Computed values

| compound | case | method | remark | ⁷¹Ga quadrupole coupling constant (C_Q) [MHz] | EFG asymmetry parameter η |
|---|---|---|---|---|---|
| amorphous ternary oxide containing indium and gallium in a mole ratio of 1 to 5 | Ga atom (bonded to 4 O; 3.05 Å from the defect) at an O vacancy (charge 0; the missing O was bonded to 4 Ga; nearest metals Ga at 1.9 Å, Ga at 1.9 Å, Ga at 2.4 Å, Ga at 2.8 Å and Ga at 3.1 Å) | r2SCAN | such values missed their lab check; a learned potential made the glass; includes a lasting rearrangement of the glass | 16.2 | 0.38 |